| formula | case | functional | remark | result |
|---|---|---|---|---|
| 2H-stacked WS<sub>2</sub> (P63/mmc) in which chlorine substitutes for 1% of the sulfur atoms (impurity density 3.7×10²⁰ cm⁻³) | bulk layered crystal, periodic array of neutral dopants, at the undoped r2SCAN+rVV10 lattice, site symmetry m, no spin-orbit coupling | TASK on r2SCAN+rVV10 geometries | not checked against measurements; another form is close in energy, and other methods may prefer it | E<sub>c</sub>(0.25 of K→H) − E<sub>CBM</sub> in the undoped host 0.022 eV; doped-minus-undoped energy of the conduction valley at 0.25 of the way from K to H relative to the conduction band edge 0.037 eV |
| 2H-stacked MoSe<sub>2</sub> (P63/mmc) in which bromine substitutes for 1% of the selenium atoms (impurity density 3.2×10²⁰ cm⁻³) | bulk layered crystal, periodic array of neutral dopants, at the undoped r2SCAN+rVV10 lattice, no spin-orbit coupling | LAK on r2SCAN+rVV10 geometries | not checked against measurements; its carriers are neither clearly free nor bound | E<sub>c</sub>(0.25 of K→H) − E<sub>CBM</sub> in the undoped host 0.172 eV; depth of the valence valley at K below the valence band edge in the undoped host 0.315 eV; change on doping of the energy by which the K valence valley sits below E<sub>V</sub> -0.007 eV |